Calculated properties

- WPdBaO6 (P312), 600 K: r2SCAN lattice heat conductivity 2.0 W m-1 K-1, kL (no isotope scattering) 2.0 W m-1 K-1, κL at 100 nm grain size 1.7 W m-1 K-1, lattice thermal diffusivity αL 0.80 mm²/s, CV/V 2.52 MJ/(m³ K), heat-capacity-weighted anharmonic linewidth (% of frequency) 3.7
- Gd2Zr2O7 (C2/m): r2SCAN and HSE06 centre of the most intense infrared absorption band 502 cm^-1, IIR of the strongest band 2478 km/mol, sum of IR intensities 11582 km/mol, maximum polar LO phonon wavenumber 893 cm^-1
- beta-Mo3Gd2O12 (P-42_1m): r2SCAN rate of change of the top mode's frequency with pressure 5.4 cm-1/GPa, mode Grüneisen parameter of the highest-frequency phonon 0.34, minimum mode Grüneisen parameter γ_min (ω ≥ 50 cm-1) -2.7, K 62 GPa
- Re4Si7 (Cm): HSE06 + spin-orbit coupling Seebeck coefficient S of the undoped material at 300 K 132 uV/K, Seebeck coefficient S of the undoped material at 600 K 37 uV/K, Seebeck coefficient S of the undoped material at 900 K 9 uV/K
- AgSH (Aem2): r2SCAN+rVV10 (remark: without LO-TO splitting) highest phonon wavenumber at q = 0 (without LO–TO splitting) 2542 cm^-1
- Sr2ScF7 (P21/c), at 300 K: r2SCAN lattice contribution to the thermal conductivity parallel to a 1.7 W m-1 K-1, κ_lat (b axis) 1.7 W m-1 K-1, phonon thermal conductivity parallel to c 1.8 W m-1 K-1
- Ga7InN8 (Cm): r2SCAN (remark: signs depend on the cell's orientation) piezoelectric polarisation per unit strain, e31 0.00 C m⁻², piezoelectric polarisation per unit strain, e32 0.16 C m⁻², piezoelectric polarisation per unit strain, e33 -0.14 C m⁻², piezoelectric polarisation per unit strain, e35 -0.31 C m⁻²
- α-RbN3 (I4/mcm), conduction electrons: HSE06 + spin-orbit coupling Seebeck coefficient at 300 K and a carrier concentration of 1e+18 cm⁻³ -520 uV/K, Seebeck coefficient at 300 K and a carrier concentration of 1e+19 cm⁻³ -324 uV/K, Seebeck coefficient at 300 K and a carrier concentration of 1e+20 cm⁻³ -145 uV/K, Seebeck coefficient at 300 K and a carrier concentration of 1e+21 cm⁻³ -62 uV/K